First-principles data

Task: estimate the optB88-vdW result for a Sn_Si center in Pd4 Si1 in Fdd2, orthorhombic (1 in 6) (remark: doubtful: it includes the strain energy of another functional's geometry).
Answer: energy of substitution 0.93 eV